Crystal	Space group	Theory	Remark	Result
Al₂BaGeLa	#63	DFT (r2SCAN)	-	plasma frequency 2.47 eV; RMS Fermi velocity 4.21 ×10⁵ m/s; ρ_0λ product 35.0 ×10⁻¹⁶ Ω m²; lowest free-carrier plasma energy 0.46 eV; largest principal plasma frequency 3.35 eV; resistivity–mean free path product along the best axis 19.5 ×10⁻¹⁶ Ω m²
Bi₃Cl₂NaO₄	#38	DFT (r2SCAN)	-	VB1–VB2 splitting 0.18 eV
Cu3Au7	C2/m	DFT (r2SCAN)	-	CIE 1976 lightness 82; CIELAB a* 3; CIELAB b* 13; chroma in the CIE L*a*b* colour space 13
tetragonal molybdenum nickel boride	-	DFT (r2SCAN)	-	absorption cross section per unit volume of a small sphere in water from 400 to 700 nm 11 μm²/μm³; absorption cross section per unit volume of a small sphere in water from 700 to 1350 nm 3.8 μm²/μm³
Al₂PtV	#123	DFT (r2SCAN)	-	vanadium 3d occupation number per atom 4.0; centre of gravity of the occupied V 3d states with respect to the Fermi energy -1.46 eV; platinum 5d occupation number per atom 9.0; centre of gravity of the occupied Pt 5d states with respect to the Fermi energy -4.02 eV; aluminum 3p occupation number per atom 2.3; centre of gravity of the occupied Al 3p states with respect to the Fermi energy -3.95 eV
Nb3Cu2N	P4132	DFT (r2SCAN)	-	ε_1 at 633 nm 2.5; absorptive part ε_2 of the complex permittivity for 633 nm light 25
Li₂O₇Se₂	#62	r2SCAN+SOC	-	valence-band spin splitting 0.00 meV; valence-band spin-splitting coefficient α 0.00 eV Å; spin splitting of the conduction band 0.00 meV; conduction band spin splitting parameter α_c 0.00 eV Å
BaPb₂Rb₂S₄	#12	r2SCAN+rVV10	-	lead 6p occupation number per atom 1.9; sulfur 3p occupation number per atom 5.0; occupied S 3p band centre relative to the VBM -1.66 eV
Sc6Zr3In	P21/m	DFT (r2SCAN)	-	V_zz(In) 15.6 ×10²¹ V/m²; EFG asymmetry parameter η at the In site 0.46; absolute value of eQV_zz/h at the indium nucleus 292 MHz; highest ν_NQR(In) 47.8 MHz
CaCrO₅P	#15	hybrid DFT (HSE06)	-	calculated minimum vertical gap between the valence and conduction bands 3.88 eV
As₂KO₅Rb₃	#8	DFT (r2SCAN)	-	heat of formation -1.70 eV atom⁻¹
La2YZrAs4	P2/m	r2SCAN+rVV10	-	λ at the reflectance dip 420 nm; reflectance R(λ_dip) 35 %
C₁₁H₁₂N₂O₄S	#2	r2SCAN+rVV10	-	heat of formation -0.25 eV atom⁻¹
Au₄La	#139	DFT (r2SCAN)	-	worst-axis ρ_0λ 20.4 ×10⁻¹⁶ Ω m²
Cu₂Mg₃Zn₉	#71	DFT (r2SCAN)	-	mean atoms-in-molecules (AIM) basin volume for Mg 6.3 Å^3; mean atoms-in-molecules (AIM) basin volume for Cu 16.1 Å^3; mean atoms-in-molecules (AIM) basin volume for Zn 18.1 Å^3
C₈H₁₅N₅O₈	#2	r2SCAN+rVV10	-	VB1–VB2 splitting 0.00 eV
YFe2Si2	I4/mmm	DFT (r2SCAN)	-	absorption cross section per unit volume of a small sphere in water from 400 to 700 nm 17 μm²/μm³; absorption cross section per unit volume of a small sphere in water from 700 to 1350 nm 6.7 μm²/μm³
Li₃O₄U	#139	r2SCAN+U shifted to the HSE06 gap	-	long-wavelength refractive index 1.95; ε_∞ 3.79; optical constant n at 589 nm 1.98; long-wavelength refractive-index anisotropy 0.111; birefringence Δn at 589 nm 0.114; Abbe value 38
CuGa₄La₂Zn₃	#115	DFT (r2SCAN)	-	worst-axis ρ_0λ 22.3 ×10⁻¹⁶ Ω m²
niobium oxide dibromide	#5	r2SCAN+SOC	-	valence-band spin splitting 0.00 meV; spin splitting of the conduction band 3 meV
Fr₂PdPo₂	#71	r2SCAN+rVV10	-	V/N 41.7 Å³/atom
SbSn₅Y₈	#82	DFT (r2SCAN)	metallic, and in good metals electrons carry most of the heat	ratio of bulk modulus to shear modulus 1.78; longitudinal wave speed c_L 4.36 km/s; sound velocity v_T (shear mode) 2.47 km/s; mean sound velocity v_m 2.75 km/s; Θ_D 268 K; lower limit of lattice thermal conductivity 0.55 W m-1 K-1
C3H10Cl2N2O4	P-1	r2SCAN+SOC	-	valence-band spin splitting 0.00 meV; valence-band spin-splitting coefficient α 0.00 eV Å; spin splitting of the conduction band 0.00 meV; conduction band spin splitting parameter α_c 0.00 eV Å
C₆H₈N₁₂Zn	#2	r2SCAN+rVV10	-	V/N 10.2 Å³/atom